At the PBEsol + defect scattering theory level, interstitial B next to a vacancy of Sc in Al3Sc (space group Pm-3m) (remark: not checked against measurements) shows a residual resistivity per atomic percent in the dilute limit of 20.8 μΩ cm per at.%.

According to RPBE + defect scattering theory, Ge on Si's site near Si on Ni's site in NiSi2 (space group Fm-3m) (remark: not checked against measurements; the real crystal may never be dilute in its defects) has a residual resistivity per atomic percent in the dilute limit of 14.7 μΩ cm per at.%.